r2SCAN+rVV10 run on rhombohedral AgIn2Bi (R3m) (remark: metallic, and in good metals electrons carry most of the heat) finished: ratio of bulk modulus to shear modulus = 4.22, longitudinal elastic wave velocity (vl) = 2.87 km s⁻¹, transverse wave speed cT = 1.22 km s⁻¹, average sound velocity = 1.38 km s⁻¹, Debye temperature (ΘD) = 137 K, κL,min = 0.33 W m⁻¹ K⁻¹
r²SCAN run on orthorhombic CaCuScTeS2 (Cmcm) finished: Te 5p-band center vs. VBM (occupied states) = -3.21 eV, S 3p orbital occupancy per atom = 5.0, S 3p-band center vs. VBM (occupied states) = -3.97 eV
r²SCAN run on cubic Na3AgIn2 (Fd-3m) finished: average Bader volume of Na = 13.1 Å3, average Bader volume of Ag = 27.7 Å3, average Bader volume of In = 46.1 Å3
r2SCAN+U run on BaYb2NiO5 (Immm) finished: average Ba Bader charge = 1.54 e, average Yb Bader charge = 2.10 e, average Ni Bader charge = 1.26 e, average O Bader charge = -1.40 e
r2SCAN+rVV10 run on monoclinic C10H22N4S2 (P21/c) finished: m*h,∥c = 2.8 m_e, hole effective mass along the b axis = 4.5 m_e
r2SCAN+rVV10 run on monoclinic PdBiSb (P21/m) finished: R(450 nm) = 62 %, R(550 nm) = 63 %, R(633 nm) = 63 %, R(650 nm) = 63 %
r2SCAN+rVV10 run on Zn3PCl3 (Pm) finished: electron effective mass for density of states calculations = 0.31 m_e, conduction-band effective DOS at 300 K = 4.4e+18 per cm³, ΔE to next CB = 0.62 eV, mh* = 0.47 m_e, density of states effective mass of holes = 1.0 m_e, effective density of states in the valence band at 300 K = 2.7e+19 per cm³
r2SCAN+rVV10 run on orthorhombic CsKPtSe2 (Imm2) finished: average volume per atom = 29.5 Å3/atom